First-principles data

crystal  space group  system  method  remark  result
hydroxylated α-Al<sub>2</sub>O<sub>3</sub>(0001) (15.3 bridging OH/nm²)  -  O atom (in C10H14IrO4; bonded to C and Ir; O-C 1.28 Å, O-Ir 1.99 Å; one of 2 alike) of the adsorbed product of the step O-H* + Ir(acac)3 → O-Ir(acac)2* + Hacac, surface concentration Γ = 0.73 nm⁻²  r2SCAN on r2SCAN+rVV10 geometries  the product may have lower forms  range of the initial-state O 1s shifts over the like atoms (highest less lowest) 0.17 eV
Si<sub>2</sub>H<sub>6</sub> adsorbate on Ni/Si-terminated NiSi(111) with a preadsorbed dmap density of 1.9 nm⁻²  -  1.54 nm² cell, dmap: 1-dimethylamino-2-propoxide  RPBE//rev-vdW-DF2  the layer has a lower arrangement that the search missed; a rough estimate, and no saddle  energy to press the molecule through the layer, relative to the gas 1.82 eV
monoclinic hafnium oxide  P2<sub>1</sub>/c  N<sub>O</sub>–Ba<sub>Hf</sub>, charge state +3, at the O site coordinated by 3 Hf at 2.04–2.14 Å  DFT-r2SCAN  such values missed their lab check, which had only other elements  initial-state Hf 4f binding-energy shift from the perfect crystal (one atom 2.7 Å from the defect's centre) 0.95 eV; initial-state Hf 4f binding-energy shift from the perfect crystal (one atom 3.7 Å from the defect's centre, the lower in value of 2 sorts there) 0.57 eV; initial-state Hf 4f binding-energy shift from the perfect crystal (one atom 3.7 Å from the defect's centre, the higher in value of 2 sorts there) 0.81 eV
adsorbate-free Cu(100)  -  one impact of a neutral 50 eV Ar atom, 0° incidence along the surface normal, b = 0.95 Å and b = 1.75 Å for two top-layer Cu atoms, T<sub>s</sub> = 0 K  r2SCAN molecular dynamics  one trajectory, not a mean  kinetic energy of the reflected Ar 1.16 eV; share of its energy that the reflected Ar keeps 2.3 %; exit angle of the reflected Ar (from the normal) 23 degrees; scattering angle of the reflected Ar (from its incident direction) 157 degrees
α-cristobalite SiO<sub>2</sub>(101) surface with 4.9 single silanol groups per nm²  -  band of the Si-O stretch of OH bonded to Si (mixed with the motion of the slab's own bonds; 4 modes per cell) at the reacting site after the step B-O-H* + HfCl4 → B-O-HfCl3* + HCl (earlier: BCl3 binds at O-H and loses Cl as HCl, then H2O replaces the grafted group's Cl with OH, releasing HCl (twice)), computational cell 1.6 nm² in area  r2SCAN+rVV10  such values missed their lab check in r2SCAN+rVV10; the product may have lower forms  harmonic wavenumber of the band's lowest mode 943 cm-1; harmonic wavenumber of the band's highest mode 971 cm-1
c-boron nitride  -  Mn<sub>B</sub> center, charge +1, spin 1/2, about D2d symmetry, nucleus: B with 4 N at 1.56 Å, 5.12 Å from the atom with the most spin, mean of 4 alike  DFT-HSE06  -  quadrupole coupling eQVzz/h of ¹¹B -0.09 MHz; net spin on the atom (in its Voronoi cell) 0.000 electrons
slab model of the tetragonal Hf<sub>0.5</sub>Zr<sub>0.5</sub>O<sub>2</sub> (101) surface (P42/nmc, free-standing, 6 cation layers)  -  indexed on a 3.6 × 3.6 × 5.2 Å cell, Hf and Zr in alternate planes, with 2 H2O taken up on each face, doped with 2 La for Hf and 1 O vacancy per 45 Å² cell, dopants in the middle layers  one-shot HSE06 on r2SCAN+rVV10 orbitals and geometries  not checked against measurements; the doped film is only metastable; sensitive to the arrangement of H; the k-mesh can miss a band edge  ionisation energy (face with the higher vacuum level before doping) 7.62 eV; ionisation energy (face with the lower vacuum level before doping) 7.36 eV; electron affinity (face with the higher vacuum level before doping) 2.34 eV; electron affinity (face with the lower vacuum level before doping) 2.08 eV; calculated band gap (counting any surface states) 5.28 eV
bixbyite indium oxide  -  V<sub>O</sub>–Sn<sub>In</sub>, In sublattice position coordinated by 6 O atoms, mean separation 2.19 Å, total spin magnetization 0 μB (charge state +3), 1 μB (charge state +2)  DD-r2SCAN  one charge is never the lowest (negative U); the pair isn't bound at some charges; from an extrapolated curve; such values missed their lab check  relaxation energy (charge +2, from the geometry of charge +3) 0.55 eV; Huang Rhys factor (charge +2, from the geometry of charge +3) 18
transition state of carbon in-diffusion at the (111) surface of molybdenum  -  1.9 C/nm², most stable surface site ↔ most stable subsurface site within the top 2.15 Å  rev-vdW-DF2  -  largest displacement of a host atom 0.55 Å; strain energy of the host lattice 1.95 eV
Ta2Si  I4/mcm  free-standing 0.48 nm diameter [110] nanowire, 10 atoms per repeat, as Ta6Si4  PBEsol on rescaled r2SCAN geometries  not checked against measurements  excess energy over the bulk crystal (0 K, surplus atoms referred to diamond Si) 2.230 eV/atom; excess energy per nominal surface area (0 K, surplus atoms referred to diamond Si) 2.72 J/m²
initially bare W(110), then modified (added F: 3.5 per nm²)  -  recoil ejection of WF from the surface, kick along the outward normal to the group WF as a whole with ligands that it shared with its neighbours, which has 10 W-W and 1 F-W bonds to the surface and whose W lies 1.57 Å below the highest atom, 0.85 nm² cell at 0 K, one trajectory after a recoil of 11.69 eV  r2SCAN molecular dynamics  -  rise of the WF (at 177.03 fs) 3.51 Å; rise of the WF (at 239.14 fs) 4.01 Å
α-quartz germanium dioxide  P3<sub>1</sub>21  Cu<sub>i</sub> center, ground-state configuration along the migration path  DFT-HSE06  a rival form or path lies close; not checked against measurements  relaxation volume (charge +2, Fermi level at the valence band top) 3.5 Å³; relaxation volume (charge +2, Fermi level at the conduction band bottom) 21.4 Å³